First-principles data

compound & symmetry & case & method & remark & result \\
\hline
BaY3Pd & Pm-3m & - & DFT-PBEsol & - & density of states N(E) averaged over approximately E_F ± 0.2 eV 1.446 states/eV per atom; Voigt–Reuss–Hill shear modulus 20.63 GPa; Young's modulus (Voigt–Reuss–Hill average) 53.72 GPa; stiffness matrix element C11 80.28 GPa; stiffness matrix element C12 27.71 GPa; stiffness matrix element C44 17.53 GPa \\
CaRuCoSi2 & I-4m2 & - & DFT (r2SCAN) & - & density of states N(E) averaged over approximately E_F ± 0.2 eV 0.526 states/eV per atom; Drude plasma energy ħω_p averaged over directions 3.880 eV; unscreened plasma energy in the basal plane 3.599 eV; ω_p ∥ c 4.388 eV; directionally averaged resistivity–mean free path product 13.80 10⁻¹⁶ Ω m²; ρλ figure of merit for basal-plane transport 15.85 10⁻¹⁶ Ω m² \\
PdAuIn & Imma & - & DFT (r2SCAN) & - & density of states N(E) averaged over approximately E_F ± 0.2 eV 0.234 states/eV per atom; Voigt–Reuss–Hill shear modulus 39.88 GPa; Young's modulus (Voigt–Reuss–Hill average) 106.3 GPa; Poisson's ratio from the Hill-averaged bulk and shear moduli 0.333; longitudinal sound speed in the polycrystalline material 3.780 km s⁻¹; polycrystalline shear wave velocity 1.891 km s⁻¹ \\
HfZr4Ga & P4/mmm & - & DFT (r2SCAN) & - & density of states N(E) averaged over approximately E_F ± 0.2 eV 1.096 states/eV per atom; Drude plasma energy ħω_p averaged over directions 4.123 eV; unscreened plasma energy in the basal plane 4.630 eV; directionally averaged resistivity–mean free path product 11.77 10⁻¹⁶ Ω m²; ρλ figure of merit for basal-plane transport 9.113 10⁻¹⁶ Ω m²; ρ_0 × λ (∥ c) 28.17 10⁻¹⁶ Ω m² \\
ScPtAg2 & P4/mmm & at p = 10 GPa & hybrid DFT (HSE06) & - & density of states N(E) averaged over approximately E_F ± 0.2 eV 0.486 states/eV per atom; average v_F 5.658 10⁵ m/s \\
CaLaPd2As2 & P-3m1 & +3.6% [11-20] uniaxial strain & DFT (LDA) & - & density of states N(E) averaged over approximately E_F ± 0.2 eV 0.377 states/eV per atom \\
Ag4CuGaAs & P4/mmm & - & r²SCAN-L & - & density of states N(E) averaged over approximately E_F ± 0.2 eV 0.361 states/eV per atom \\
WMo2Re & P4/mmm & - & PBEsol+SOC & doubtful & density of states N(E) averaged over approximately E_F ± 0.2 eV 0.894 states/eV per atom; average v_F 4.034 10⁵ m/s \\
IrPtAl2 & Cmme & - & r²SCAN+D3(BJ) & - & density of states N(E) averaged over approximately E_F ± 0.2 eV 0.426 states/eV per atom \\
BeTa & Cmcm & - & v2-sregTM & - & density of states N(E) averaged over approximately E_F ± 0.2 eV 0.643 states/eV per atom; average v_F 4.331 10⁵ m/s \\
Ti6BP2 & P-62m & - & r²SCAN+rVV10 & - & density of states N(E) averaged over approximately E_F ± 0.2 eV 0.327 states/eV per atom \\
SnSeTe & P-3m1 & - & rVV10 & doubtful & density of states N(E) averaged over approximately E_F ± 0.2 eV 0.720 states/eV per atom \\
ZrCu2Ni2Ga & Imm2 & under biaxial strain of +1% in the (001) plane & DFT (r2SCAN) & - & density of states N(E) averaged over approximately E_F ± 0.2 eV 0.698 states/eV per atom; elastic strain energy 1.528 meV/atom; mean in-plane stress σ_∥ (positive = tensile) 1.866 GPa \\
Sc3ZrSn2 & P-4m2 & - & DFT-PBEsol & - & density of states N(E) averaged over approximately E_F ± 0.2 eV 0.785 states/eV per atom; Voigt–Reuss–Hill shear modulus 35.86 GPa; Young's modulus (Voigt–Reuss–Hill average) 93.41 GPa; stiffness matrix element C11 107.8 GPa; stiffness matrix element C12 70.86 GPa; stiffness matrix element C13 45.37 GPa \\
Si2Se3 & R-3m & - & hybrid DFT (HSE06) & - & density of states N(E) averaged over approximately E_F ± 0.2 eV 0.256 states/eV per atom \\
Ti3Mo5 & Cmmm & - & DFT-PBEsol & - & density of states N(E) averaged over approximately E_F ± 0.2 eV 1.236 states/eV per atom; Voigt–Reuss–Hill shear modulus 41.59 GPa; Young's modulus (Voigt–Reuss–Hill average) 117.0 GPa; Poisson's ratio from the Hill-averaged bulk and shear moduli 0.407; longitudinal sound speed in the polycrystalline material 5.582 km s⁻¹; polycrystalline shear wave velocity 2.213 km s⁻¹ \\
ScPt2Zn & I4/mmm & -1.5% [100] uniaxial strain & SCAN+rVV10 & - & density of states N(E) averaged over approximately E_F ± 0.2 eV 0.278 states/eV per atom; average v_F 8.064 10⁵ m/s; elastic strain energy 1.804 meV/atom; applied uniaxial stress (σ > 0 for tension) -2.309 GPa \\
Y2ZnC & P6_3/mmc & - & HSEsol & - & density of states N(E) averaged over approximately E_F ± 0.2 eV 0.836 states/eV per atom \\
CaAgZnAl2 & Imm2 & keeping the SrAgZnAl2 lattice & BLYP & - & density of states N(E) averaged over approximately E_F ± 0.2 eV 0.467 states/eV per atom \\
NiAuAgIn2 & P3m1 & - & DFT-PBEsol & - & density of states N(E) averaged over approximately E_F ± 0.2 eV 0.472 states/eV per atom; Voigt–Reuss–Hill shear modulus 25.27 GPa; Young's modulus (Voigt–Reuss–Hill average) 70.18 GPa; stiffness matrix element C11 143.5 GPa; stiffness matrix element C12 104.0 GPa; stiffness matrix element C13 69.34 GPa \\
BaCaMg & I4mm & under biaxial strain of -1% in the (110) plane & hybrid DFT (HSE06) & - & density of states N(E) averaged over approximately E_F ± 0.2 eV 0.944 states/eV per atom; average v_F 3.322 10⁵ m/s; elastic strain energy 1.031 meV/atom; mean in-plane stress σ_∥ (positive = tensile) -0.388 GPa \\
BaSrMg4In2Ga2 & Amm2 & - & DFT (r2SCAN) & - & density of states N(E) averaged over approximately E_F ± 0.2 eV 0.490 states/eV per atom \\
VSe & P6_3/mmc & -1% [0001] uniaxial strain & DFT (r2SCAN) & not the ground state & density of states N(E) averaged over approximately E_F ± 0.2 eV 0.114 states/eV per atom; spin polarization near the Fermi level 26.78 %; maximum site-projected spin moment 2.707 μB; elastic strain energy 0.681 meV/atom; applied uniaxial stress (σ > 0 for tension) -1.052 GPa \\
YC2 & C2/m & - & DFT-PBEsol & - & density of states N(E) averaged over approximately E_F ± 0.2 eV 0.116 states/eV per atom; Drude plasma energy ħω_p averaged over directions 3.063 eV; directionally averaged resistivity–mean free path product 36.04 10⁻¹⁶ Ω m² \\